First-principles data

r2SCAN run on trigonal Ga₆P₂AsSb₃ (P3m1), +2.4% uniaxial strain along [0001] finished: energy relative to the unstrained cell = 5.393 meV/atom, uniaxial stress, positive in tension = 2.872 GPa
PET-MAD-S 1.6+D3(BJ) (machine-learned potential) run on monoclinic AuPS₂ (Pm), +2% biaxial strain in the (100) plane finished: energy relative to the unstrained cell = 5.036 meV/atom, mean in-plane stress, positive in tension = 1.820 GPa
optB88-vdW run on ZnAl2O4 spinel (Fd-3m), -3% biaxial strain in the (110) plane, other dimensions held finished: energy relative to the unstrained cell = 26.12 meV/atom, mean in-plane stress, positive in tension = -15.10 GPa
r2SCAN+D4 run on monoclinic In₂O₃ (C2/m), +3% uniaxial strain along [100], other dimensions held finished: energy relative to the unstrained cell = 6.748 meV/atom, uniaxial stress, positive in tension = 5.474 GPa
r2SCAN run on rhombohedral ScAuO₂ (R3̄m), +1% biaxial strain in the (0001) plane finished: energy relative to the unstrained cell = 1.600 meV/atom, mean in-plane stress, positive in tension = 2.138 GPa
mBEEF run on orthorhombic PbTi₂SnO₆ (Amm2), +3.6% biaxial strain in the (001) plane (remark: doubtful: it relaxed to a cell whose proportions differ from the given one's by over 8%) finished: energy relative to the unstrained cell = 20.27 meV/atom, mean in-plane stress, positive in tension = 6.371 GPa
PET-OMat-S (machine-learned potential) run on WC-type TaC, +1.12% shear strain between [11-20] and [1-100] finished: energy relative to the unstrained cell = 0.587 meV/atom, shear stress = 1.591 GPa
PBEsol run on monoclinic Mg₂Cd₂Hg₂TeS₅ (C2), +3% uniaxial strain along [010], other dimensions held finished: energy relative to the unstrained cell = 4.405 meV/atom, uniaxial stress, positive in tension = 1.821 GPa
MACE-MPA-0 (machine-learned potential) run on B33 NiTi (Cmcm), -1.5% biaxial strain in the (001) plane, other dimensions held finished: energy relative to the unstrained cell = 5.637 meV/atom, mean in-plane stress, positive in tension = -4.466 GPa
PBEsol run on GaAlPAs (R3m), -2% uniaxial strain along [0001] finished: energy relative to the unstrained cell = 3.942 meV/atom, uniaxial stress, positive in tension = -2.822 GPa
r2SCAN+rVV10 run on monoclinic Pb₅SnTe₆ (C2/m), +1.5% biaxial strain in the (100) plane finished: energy relative to the unstrained cell = 2.983 meV/atom, mean in-plane stress, positive in tension = 0.928 GPa
r2SCAN run on monoclinic Zn₅Se₃STe (Cm), +2% biaxial strain in the (001) plane finished: energy relative to the unstrained cell = 4.871 meV/atom, mean in-plane stress, positive in tension = 1.656 GPa